DFT results

| formula | method | shortest Sr-C bond in the coordination sphere of the central atom [Å] | longest Sr–C coordination distance at the Sr center [Å] | intrinsic atomic orbital charge on the central Sr [e] | net Bader charge on the Sr center [e] | through-space distance between the two central atoms [Å] |
|---|---|---|---|---|---|---|
| gaseous [SrEt2]2 | PBE0-D3(BJ) | 2.546 | 2.779 | 1.78 | 1.53 | 3.160 |